Computed values

Within detailed balance with unit sticking on r2SCAN+rVV10//rev-vdW-DF2, chd adsorbed on Si-terminated C49-TiSi2(021) (axes a < c < b) (chd: 1,3-cyclohexadiene) (remark: the same calculation in rev-vdW-DF2 missed its lab check on binding energies) is found to have a desorption rate constant at 200 °C, log10(k/s⁻¹) of 1.8, a desorption rate constant at 300 °C, log10(k/s⁻¹) of 4.6 and a desorption rate constant at 400 °C, log10(k/s⁻¹) of 6.5.
Within DFT-r2SCAN, C_O accompanied by added H near the interface of an a-SiO2 layer on a-InGaZnO4 (model #2) (1.7 Å into the amorphous SiO2 from interface 1) (remark: one site in one model; this method missed its lab check) is found to have a carbon-hydrogen bond length, charge state +1 of 1.099 Å, an ωe of the C-H stretch, charge state +1 of 2986 1/cm, an anharmonic C–H stretch-mode frequency at charge state +1 of 2860 1/cm, a harmonic ν(C-D) at q = +1 of 2192 1/cm and an anharmonic C-D stretch wavenumber at charge state +1 of 2124 1/cm.
the aqueous equilibrium [Ti(OH)4(H2O)2] + C4H7NO4 ⇌ [Ti(C4H5NO4)(OH)2(H2O)] + 3 H2O (ligand, in any protonation state: iminodiacetate) was studied in ωB97M-V/SMD//B3LYP-D4 with 12 explicit outer waters (remark: not checked against measurements, and ωB97M-V/SMD's mean absolute error on binding constants is 1.8 log units), where its logarithmic equilibrium constant log K at 25 °C equals 13.3 and its standard Gibbs energy of reaction (ΔrG°) at 25 °C equals -75.9 kJ mol⁻¹.
Within ωB97M-V/SMD//B3LYP-D4, Si-Si scission by H2F3⁻(aq) (Si model cluster: Si(SiH3)F2-SiH3) (3 further explicit waters, etchant at 1 mol/L, associative path) (remark: this method missed its lab check; rough, as its top isn't a saddle) is found to have a ΔG‡ component at 25 °C from the electronic energy in vacuum of 87.7 kJ mol⁻¹, a continuum solvation component of the Gibbs free energy barrier at 25 °C of -15.1 kJ mol⁻¹, a ΔZPE term of the free-energy barrier ΔG‡ at 25 °C of -7.1 kJ mol⁻¹, a thermal enthalpy contribution to ΔG‡ at 25 °C of 0.6 kJ mol⁻¹ and a −TΔS contribution to ΔG‡ at 25 °C of -0.5 kJ mol⁻¹.
Within B2GP-PLYP-D3(BJ)//ωB97X-D3(BJ), gaseous CS (name: carbon monosulfide) (remark: not checked against measurements) is found to have an EA (adiabatic) of 0.06 eV and a VDE (anion) of 0.19 eV.
Within r2SCAN+rVV10//rev-vdW-DF2, an adlayer of CHC on Al/Ru-terminated RuAl(110) (1.01 nm² cell) (remark: not checked against measurements; the slab's lower magnetic state isn't used) is found to have an average formation energy per adsorbed species at 1.0 per square nanometre, relative to CH4 and H2 in the gas phase of 2.43 eV, an average formation energy per adsorbed species at 2.0 per square nanometre, relative to CH4 and H2 in the gas phase of 2.35 eV, an average formation energy per adsorbed species at 3.0 per square nanometre, relative to CH4 and H2 in the gas phase of 2.39 eV, an average formation energy per adsorbed species at 3.9 per square nanometre, relative to CH4 and H2 in the gas phase of 2.36 eV, an average formation energy per adsorbed species at 4.9 per square nanometre, relative to CH4 and H2 in the gas phase of 2.59 eV and an average formation energy per adsorbed species at 5.9 per square nanometre, relative to CH4 and H2 in the gas phase of 2.70 eV.
the CHCC(C)CHCHC* + O* → CCHCHC(C)CC* + OH* step on the (211) surface of Ir was studied in RPBE//rev-vdW-DF2, where its Ea relative to separately adsorbed reactants equals 1.99 eV.
Within rev-vdW-DF2, the surface reaction CH3N(CH)CH3* → CH3N(CH)CH2* + H* on the Ni-terminated δ-Ni2Si(100) surface (axes b < a < c) (remark: not checked against measurements) is found to have a reaction energy at infinite separation of the adsorbed species of 0.10 eV.